Simulation summary

monoclinic HfPt3S8 in C2/m, freestanding sheet, 2-layer stack / HSE06+D3 / electron affinity: 4.9 eV
monoclinic AsSeCl in P21/m, freestanding sheet, layer count 1 / r2SCAN+D3(BJ) / electron affinity: 4.9 eV
tetragonal SrTe2 in I4/mcm, (100) slab, film 6.9 angstroms in thickness / PBEsol+D3 / electron affinity: 4.0 eV
orthorhombic BaCdS2 in Pnma, (001) slab, film 13.8 angstroms in thickness / DFT (PBEsol) / electron affinity: 3.8 eV